Q: What does DFT-PBE give for orthorhombic MoAg in No. 65 (-1.5% uniaxial strain parallel to [100])?
A: The theoretical band gap is 0.00 eV.